Simulation summary

| Compound | Space group | System | Method | Remark | Result |
|---|---|---|---|---|---|
| FrAg3S2 | P-3m1 | neutral Ag interstitial, 36-atom cell | r2SCAN+D4 | doubtful: the moment doesn't fit the electron count, so bands are partly filled on this k-mesh | total magnetic moment per cell 0.744 μB; maximum spin magnetic moment on a single atom 0.163 μB |
| TaInMn2O6 | R3 | lead-for-indium substitution, 1 in 4 | DFT-r2SCAN | - | total magnetic moment per cell 1 μB; maximum spin magnetic moment on a single atom 4.338 μB |
| SrO2 | Cmcm | In substituting for Sr, 1 in 12 | DFT-r2SCAN | - | total magnetic moment per cell 1 μB; maximum spin magnetic moment on a single atom 0.300 μB |
| TiZrHf2O8 | P-42m | vanadium-for-titanium substitution, 1 in 4 | DFT-PBEsol | - | total magnetic moment per cell 1 μB; maximum spin magnetic moment on a single atom 0.790 μB |
| RuY7I12 | R-3 | bromine-for-iodine substitution (site 1 of 2), 1 in 24 | HSEsol | - | total magnetic moment per cell 2 μB; maximum spin magnetic moment on a single atom 0.090 μB |
| φ-Al10Mn3 | - | - | DFT-r2SCAN | - | total magnetic moment per cell 10.62 μB; maximum spin magnetic moment on a single atom 2.086 μB |
| SnSrS3 | R-3 | antimony-for-tin substitution, 1 in 6 | DFT-r2SCAN | - | total magnetic moment per cell 1 μB; maximum spin magnetic moment on a single atom 0.157 μB |
| TiAl4GeO10 | Amm2 | neutral titanium-on-aluminum antisite defect (site 2 of 2), 48-atom cell | LDA+U | - | total magnetic moment per cell 0.999 μB; maximum spin magnetic moment on a single atom 0.824 μB |
| PbCa2Br6 | - | neutral vacant bromine site (next to 1 Ca and 2 Pb) in a sheet, 27-atom cell | DFT-PBEsol | - | total magnetic moment per cell 1 μB; maximum spin magnetic moment on a single atom 0.171 μB |
| Al4CuCo | P3m1 | neutral vacant aluminum site (next to 12 Al), 24-atom cell | DFT (LDA) | doubtful | total magnetic moment per cell 2.138 μB |
| RbICl | P-1 | barium-for-rubidium substitution, 1 in 10 | AM05 | - | total magnetic moment per cell 1 μB; maximum spin magnetic moment on a single atom 0.280 μB |
| Al2InPAs2 | P3m1 | silicon-for-aluminum substitution (site 4 of 4), 1 in 16 | DFT (LDA) | doubtful: the moment doesn't fit the electron count, so bands are partly filled on this k-mesh | total magnetic moment per cell 0.539 μB; maximum spin magnetic moment on a single atom 0.151 μB |
| Pt2ZrS2Se4 | Cm | antimony-for-sulfur substitution (next to 1 Pt and 2 Zr), 8.33% Sb | rVV10 | doubtful | total magnetic moment per cell 0.249 μB; maximum spin magnetic moment on a single atom 0.055 μB |
| LuKO2 | P6_3/mmc | neutral interstitial hydrogen atom, 32-atom cell | SCAN+rVV10 | - | total magnetic moment per cell 1 μB; maximum spin magnetic moment on a single atom 0.125 μB |
| 2H-WTe2 | - | germanium-for-tungsten substitution, 1 in 8 | DFT-r2SCAN | doubtful: the moment doesn't fit the electron count, so bands are partly filled on this k-mesh | total magnetic moment per cell 1.548 μB; maximum spin magnetic moment on a single atom 0.303 μB |
| beta-cristobalite SiO2 | I-42d | bromine-for-oxygen substitution, 1 in 16 | DFT (LDA) | - | total magnetic moment per cell 1 μB; maximum spin magnetic moment on a single atom 0.061 μB |
| Al2SnO4 | Ama2 | neutral vacant aluminum site, 42-atom cell | DFT-PBEsol | - | total magnetic moment per cell 1 μB; maximum spin magnetic moment on a single atom 0.160 μB |
| tsumoite (BiTe) | - | strontium-for-bismuth substitution (site 3 of 3), 1 in 18 | CAM-B3LYP | doubtful: a missing or small moment may come from starting with too little spin, or none | total magnetic moment per cell 0.000 μB; maximum spin magnetic moment on a single atom 0.000 μB |
| hexagonal GaInO3 | P6_3/mmc | iridium-for-gallium substitution, 1 in 6 | MS1 | doubtful: the moment doesn't fit the electron count, so bands are partly filled on this k-mesh | total magnetic moment per cell 1.501 μB; maximum spin magnetic moment on a single atom 1.006 μB |
| V2Nb2SrO11 | Cm | hafnium-for-vanadium substitution (site 1 of 2), 1 in 4 | DFT-PBEsol | - | total magnetic moment per cell 1 μB |
| cubic BaZrO3 | Pm-3m | P substituting for O, 4.17% P | DFT-PBEsol | - | total magnetic moment per cell 1 μB; maximum spin magnetic moment on a single atom 0.427 μB |
| AgScNa2F6 | R3 | neutral vacant sodium site (site 2 of 2), 30-atom cell | r2SCAN+D3(BJ)-ATM | - | total magnetic moment per cell 1 μB; maximum spin magnetic moment on a single atom 0.571 μB |
| SnZnSc2N4 | Pm | neutral vacant tin site, 32-atom cell | DFT-r2SCAN | doubtful | total magnetic moment per cell 4 μB |
| Sn2PtFeNb2 | Fdd2 | thallium-for-tin substitution, 1 in 8 | r2SCAN+rVV10 | doubtful: the moment doesn't fit the electron count, so bands are partly filled on this k-mesh | total magnetic moment per cell 0.778 μB; maximum spin magnetic moment on a single atom 1.498 μB |
| pyrite-type GeN2 | Pa-3 | niobium-for-germanium substitution, 1 in 16 | DFT-PBEsol | - | total magnetic moment per cell 1 μB; maximum spin magnetic moment on a single atom 0.494 μB |
| RbCl2F | Cm | oxygen-for-fluorine substitution, 1 in 9 | DFT-PBEsol | - | total magnetic moment per cell 1 μB; maximum spin magnetic moment on a single atom 0.333 μB |
| VTe4 | Cccm | neutral Te vacancy, 30-atom cell | r2SCAN+D3(BJ) | doubtful: the moment doesn't fit the electron count, so bands are partly filled on this k-mesh | total magnetic moment per cell 6.882 μB; maximum spin magnetic moment on a single atom 1.658 μB |
| RuBa3NaO6 | R-3c | cesium-for-barium substitution, 1 in 12 | r2SCAN+rVV10 | not the ground state | total magnetic moment per cell 11 μB; maximum spin magnetic moment on a single atom 1.648 μB |
| 6H-ZnS | P63mc | Si substituting for S (site 1 of 3), 1 in 24 | DFT (LDA) | doubtful: the moment doesn't fit the electron count, so bands are partly filled on this k-mesh | total magnetic moment per cell 0.625 μB; maximum spin magnetic moment on a single atom 0.319 μB |
| RbO3I | R3m | Ba substituting for Rb, 14.3% Ba | DFT-PBEsol | doubtful | total magnetic moment per cell 0.160 μB; maximum spin magnetic moment on a single atom 0.003 μB |
| alpha-PbO2-type GeO2 | - | gold-for-germanium substitution, 1 in 16 | DFT (LDA) | - | total magnetic moment per cell 1 μB; maximum spin magnetic moment on a single atom 0.396 μB |
| Al4PAsSb2 | R3m | neutral Sb vacancy (site 1 of 2), 32-atom cell | DFT-HSE06 | doubtful | total magnetic moment per cell 0.500 μB; maximum spin magnetic moment on a single atom 0.040 μB |